First-principles data

We ran LAK on r²SCAN geometries on a Zn atom (bonded to 4 O; 2.71 Å from the defect) at an O vacancy (charge +2; the missing O was bonded to 1 In and 3 Zn; nearest metals Zn at 2.3 Å, In at 2.3 Å, Zn at 2.6 Å, Zn at 2.7 Å and Zn at 2.7 Å) in amorphous In-Zn oxide (In:Zn = 1:3) (remark: such values missed their lab check; a learned potential made the glass) and found that its electric quadrupole interaction constant C_Q(⁶⁷Zn) is 21.2 MHz.
We ran r2SCAN on a Zn atom (bonded to 4 O; 3.87 Å from the defect) at an O vacancy (charge +2; the missing O was bonded to 1 Ga and 3 Zn; nearest metals Zn at 2.3 Å, Zn at 2.5 Å, Zn at 2.6 Å, Ga at 2.8 Å and Zn at 3.2 Å) in amorphous InGaZnO_x (In/Ga/Zn molar ratio 1/3/6) (remark: such values missed their lab check; a learned potential made the glass; includes a lasting rearrangement of the glass) and found that its electric quadrupole interaction constant C_Q(⁶⁷Zn) is -18.8 MHz and its EFG asymmetry parameter η is 0.88.
When a Zn atom (bonded to 4 O; 3.79 Å from the defect) at an O vacancy holding one H (charge -1; as H on metal; the missing O was bonded to 1 In and 2 Zn; nearest metals Zn at 1.6 Å, Zn at 1.8 Å, In at 1.8 Å, In at 2.8 Å and Zn at 2.8 Å) in amorphous InGaZnO_x (In/Ga/Zn molar ratio 1/1/4) is calculated with HSE06 on r²SCAN geometries (remark: such values missed their lab check; a learned potential made the glass; metals trap two of the electrons, and in HSE06 such forms are almost never as stable as charge +1), the electric quadrupole interaction constant C_Q(⁶⁷Zn) is 25.4 MHz.
When a Zn atom (bonded to 4 O at 1.99 to 2.04 Å) in amorphous In-Zn oxide (In:Zn = 1:5) (defect-free, quenched sample 6) is calculated with r2SCAN (remark: such values missed their lab check; a learned potential made the glass), the electric quadrupole interaction constant C_Q(⁶⁷Zn) is -12.8 MHz and the EFG asymmetry parameter η is 0.65.
When a Zn atom (bonded to 4 O at 1.96 to 2.08 Å) in amorphous In-Zn-O with In:Zn = 1:1 (no defects, quench #5) is calculated with HSE06 on r²SCAN geometries (remark: such values missed their lab check; a learned potential made the glass), the electric quadrupole interaction constant C_Q(⁶⁷Zn) is -16.2 MHz.
We ran r2SCAN on a Zn atom (bonded to 4 O; 2.45 Å from the defect) at interstitial H (charge -1; as a hydroxyl; nearest metals Ga at 2.4 Å, Zn at 2.4 Å, Zn at 2.5 Å, Ga at 3.0 Å and Ga at 3.4 Å) in amorphous Ga-Zn-O with Ga:Zn = 2:1 (remark: such values missed their lab check; a learned potential made the glass; metals trap two of the electrons; includes a lasting rearrangement of the glass) and found that its electric quadrupole interaction constant C_Q(⁶⁷Zn) is 22.7 MHz and its EFG asymmetry parameter η is 0.81.
We ran r2SCAN on a Zn atom (bonded to 4 O; 3.30 Å from the defect) at an O vacancy holding one H (charge -1; as H on metal; the missing O was bonded to 4 Zn; nearest metals Zn at 1.7 Å, Zn at 2.0 Å, Zn at 2.3 Å, Zn at 2.7 Å and Zn at 3.3 Å) in amorphous Ga-Zn-O with Ga:Zn = 1:2 (remark: such values missed their lab check; a learned potential made the glass; it may ionize in a larger cell; metals trap two of the electrons, and in HSE06 such forms are almost never as stable as charge +1; includes a lasting rearrangement of the glass) and found that its electric quadrupole interaction constant C_Q(⁶⁷Zn) is 26.4 MHz and its EFG asymmetry parameter η is 0.86.
We ran r2SCAN on a Zn atom (bonded to 5 O; to 4 O without the defect; 2.51 Å from the defect) at interstitial H (charge -1; as a hydroxyl; nearest metals Ga at 2.4 Å, Zn at 2.5 Å, Zn at 2.5 Å, Ga at 2.6 Å and Ga at 2.7 Å) in amorphous Ga-Zn-O with Ga:Zn = 5:1 (remark: such values missed their lab check; a learned potential made the glass; metals trap two of the electrons; includes a lasting rearrangement of the glass) and found that its electric quadrupole interaction constant C_Q(⁶⁷Zn) is -26.6 MHz and its EFG asymmetry parameter η is 0.08.